Computed values

tetragonal ZnSb₂ (I4₁22) | DFT (PBEsol) | density of electronic states g(E) within roughly 0.2 eV on either side of the Fermi level: 0.097 states/eV per atom
Ga4BAs5 (I-4) | r2SCAN meta-GGA | lowest optical phonon frequency at Γ (imaginary shown as negative): 102.6 cm^-1 | average lattice thermal conductivity at 300 K: 27.18 W m-1 K-1 | in-plane (⊥ c) lattice thermal conductivity at 300 K: 26.84 W m-1 K-1 | κ_L along the c axis at 300 K: 27.87 W m-1 K-1 | isotopically pure lattice thermal conductivity κ_pure at 300 K, averaged over x, y and z: 27.74 W m-1 K-1
HgSnSe (P3m1) | optPBE-vdW | average volume per atom: 31.5 Å^3/atom
orthorhombic In₃Al₂P₂As₃ (Imm2), +3% [100]/[001] shear strain | MACE-MPA-0 (machine-learned potential) | lowest optical phonon frequency at Γ (imaginary shown as negative): 50.33 cm^-1
cubic NbRuAs (F4̄3m) | HSE06 hybrid DFT | theoretical band gap: 1.05 eV
orthorhombic Ga₃AlPAs₃ (Pmm2), [010] axis strained uniaxially by -1.5% | r2SCAN meta-GGA (remark: without LO-TO splitting) | highest-frequency Γ mode without LO–TO splitting: 422 cm^-1
tetragonal TiNi₆Cd (P4/mmm) | PBEsol+SOC | density of electronic states g(E) within roughly 0.2 eV on either side of the Fermi level: 1.048 states/eV per atom | maximum atom-resolved spin moment: 0.241 Bohr magnetons | largest magnitude of the atomic orbital moment μ_L: 0.026 Bohr magnetons
rhombohedral Zr₂BiSb (R3m), [0001] axis strained uniaxially by -2.25% | DFT (PBEsol) | density of electronic states g(E) within roughly 0.2 eV on either side of the Fermi level: 0.286 states/eV per atom | mean Fermi velocity ⟨v_F⟩: 3.016 10⁵ m/s | E_strain: 2.491 meV/atom | uniaxial stress (+ tensile, − compressive): -1.413 GPa